First-principles data

Task: estimate the r2SCAN+rVV10 result for Mo(CO)6 adsorbed on OH-terminated wz-CoO(0001), 5.7 bridge-bonded OH per nm², a model for cobalt's native oxide (in-plane cell area 1.40 nm²) (remark: not checked against measurements).
Answer: E_ads of the molecule (negative = bound) -0.63 eV

Task: estimate the B2GP-PLYP-D3(BJ)//ωB97X-D3(BJ) result for gaseous SiCl2(NMe2)2 (name: dichlorobis(dimethylamino)silane) (remark: not checked against measurements; the ion is at best metastable; a dipole-bound anion wouldn't show in this basis).
Answer: electron affinity (adiabatic) -0.29 eV

Task: estimate the rev-vdW-DF2 result for an adlayer of NH on Hf/N-terminated HfN(100) (1.03 nm² cell) (remark: the surface itself rearranges; the program warned about an electronic state).
Answer: surface work function at 3.9 adsorbates/nm² 3.78 eV and mean net charge per adsorbate from Bader analysis, coverage 3.9 per nm² -1.08 e

Task: estimate the r2SCAN+rVV10 result for one Ne atom on free-standing pristine graphene (remark: r2SCAN+rVV10 missed its lab check on the few such cases measured).
Answer: physisorption energy E_phys (negative if exothermic) -0.059 eV

Q: What does binary-encounter-Bethe (BEB) theory on Hartree-Fock orbitals with an ωB97M-V threshold give for gaseous Ru(NH3) (name: ammineruthenium) (remark: not checked against measurements; Hartree-Fock's electronic state may differ from DFT's; a ground state's spin is unsure)?
A: The electron-impact TICS at 50 eV is 9.96 Å², the electron-impact TICS at 70 eV is 10.0 Å², the electron-impact TICS at 100 eV is 9.52 Å², the electron-impact TICS at 200 eV is 7.49 Å², the electron-impact TICS at 500 eV is 4.43 Å² and the electron-impact TICS at 1000 eV is 2.70 Å².

Task: estimate the transition-state theory on RPBE with r2SCAN+rVV10's prefactor result for a single Pt adatom on Cu(100) under 1.5% of biaxial tension (remark: not checked against measurements).
Answer: k_hop per path along the easiest direction (T = 25 °C) 0.00023 s⁻¹, k_hop per path along the easiest direction (T = 100 °C) 0.39 s⁻¹, k_hop per path along the easiest direction (T = 250 °C) 1800 s⁻¹ and k_hop per path along the easiest direction (T = 400 °C) 200000 s⁻¹

Q: What does detailed balance with unit sticking on optB88-vdW//rev-vdW-DF2 give for MoOBr2 adsorbed on tetragonal MoSi2(110) with mixed Mo/Si termination (remark: the same calculation in rev-vdW-DF2 missed its lab check on binding energies)?
A: The base-10 logarithm of the desorption rate constant in s⁻¹ at 200 °C is -31.1, the base-10 logarithm of the desorption rate constant in s⁻¹ at 300 °C is -22.3 and the base-10 logarithm of the desorption rate constant in s⁻¹ at 400 °C is -16.1.

Task: estimate the r2SCAN-D4/SMD//B3LYP-D4 result for the aqueous cleavage of the In-O bond of [In(OH)3-OSi(OH)3]⁻ (a cluster model of a silicate of In) by F⁻ (3 additional explicit water molecules, 1 M etchant, pathway in which the metal first binds the incoming group) (remark: this method missed its lab check; continuum solvation is poor at so high a charge; includes the metal's uptake of water; the metal may hold too few waters; forms with a further bridge, which can be much lower, were left out).
Answer: ΔG of the product complex vs. separated reactants (25 °C) 2.1 kJ/mol

Q: What does LAK on r2SCAN geometries give for InGaZnO4 (R3m) with Si on 6.25% of the In sites (7.7×10²⁰ cm⁻³) (crystal with Ga and Zn in separate layers, periodic array of neutral dopants, at the undoped r2SCAN lattice, no spin-orbit coupling) (remark: not checked against measurements)?
A: The ΔEV on doping (host-core aligned) is 0.009 eV, the spectral weight retained by the valence band edge is 97 %, the atom-projected weight of Si at the valence band edge EV is 0.0 %, the EC(doped) − EC(undoped) with the host cores aligned is -0.069 eV, the Bloch character retained by the conduction band edge is 99 % and the Si character at the bottom of the conduction band is 1.0 %.

Q: What does HSE06-D3(BJ)//r2SCAN+rVV10 give for the etch step *NH + HCl(g) → Cl (on 1 Ga) + *NH-H (HCl splitting its H-Cl bond) on GaN(10-10) surface passivated with one fluorine atom on every top-layer gallium and one hydrogen atom on every top-layer nitrogen (A_cell = 0.99 nm²) (remark: not checked against measurements)?
A: The Ea (from the adsorbed state) is 2.03 eV, the E(TS) − E(separated reactants) is 1.55 eV and the activation energy of the reverse reaction is 0.60 eV.

Q: What does r2SCAN+rVV10 give for wurtzite AlN doped with 8.33% B on the cation sites ((0001) film, εxx = εyy = +3%, single SQS cell (Al44B4N48))?
A: The average AIM (Bader) charge of Al is 2.50 e, the average AIM (Bader) charge of B is 2.16 e and the average AIM (Bader) charge of N is -2.47 e.

Task: estimate the RPBE//rev-vdW-DF2 result for CH3I_ads on iridium (111) (remark: the same calculation in rev-vdW-DF2 missed its lab check on binding energies).
Answer: free energy of adsorption with harmonic vibrational contributions at 200 °C and 10 Pa 0.88 eV, free energy of adsorption with harmonic vibrational contributions at 300 °C and 10 Pa 1.10 eV and free energy of adsorption with harmonic vibrational contributions at 400 °C and 10 Pa 1.32 eV

Q: What does transition-state theory with Eckart tunneling on r2SCAN-D4//ωB97X-D3(BJ) give for the gas-phase ligand exchange Ni(CH2CHCH2)Cp + AlCl3 → Ni(CH2CHCH2)Cl + AlCpCl2 (remark: not checked against measurements; in ωB97M-V at 300 °C it's limited by the products' separation, so only an upper bound; overstated, as the saddle lies below the reactants)?
A: The log₁₀ of the rate coefficient in cm³ molecule⁻¹ s⁻¹ at 100 °C in the high-pressure limit is -22.9, the log₁₀ of the rate coefficient in cm³ molecule⁻¹ s⁻¹ at 200 °C in the high-pressure limit is -19.7, the log₁₀ of the rate coefficient in cm³ molecule⁻¹ s⁻¹ at 300 °C in the high-pressure limit is -17.6 and the log₁₀ of the rate coefficient in cm³ molecule⁻¹ s⁻¹ at 400 °C in the high-pressure limit is -16.1.

Q: What does PBEsol give for SrTiO3 (perovskite, 4 f.u. cell, 1 Hf in place of Ti) (coherent epitaxial (001) film on SrMoO3, P1 symmetry, pseudocubic a ≤ b, single-domain state at 0 K and constant strain) (remark: the same calculation in r2SCAN+rVV10 missed its lab check; for one orientation of the dopants; the cell is polar, so this may be a frozen ferroelectric's response; omits the quantum motion that keeps real SrTiO3 non-polar)?
A: The effective out-of-plane k value over ±1 MV/cm is 53.8, the out-of-plane polarization change ΔP⊥ under a field of 1 MV/cm applied in the stiffer sense is 4.08 μC cm⁻² and the electrostatic energy density stored at 1 MV/cm in the dielectrically stiffer direction along the film normal is 1.99 J/cm³.

Q: What does HSE06 ΔSCF on r2SCAN geometries give for C on O's site next to interstitial H in α-Al2O3 [R-3c] (charge -1, atom: C with 1 H at 1.08 Å and 4 Al at 1.88 to 1.97 Å, part of the defect) (remark: such values missed their lab check)?
A: The C 1s BE shift referenced to the carbon-on-aluminum defect with charge +1 is -12.27 eV.

Task: estimate the HSE06+rVV10 on r2SCAN+rVV10 geometries result for single Sn atom on S-deficient freestanding monolayer 1T-TiS2, with a closest pair of S atoms removed from the top and bottom surfaces (remark: not checked against measurements; the empty opening is metastable).
Answer: out-of-plane migration barrier through the layer from the landing site 1.56 eV and activation energy for penetration of the sheet from its lowest-energy site 1.64 eV